[r²SCAN] Mg2LaTaO6 [C2/m] (remark: doubtful): orientationally averaged effective hole mass (harmonic average) = 1.686 m_e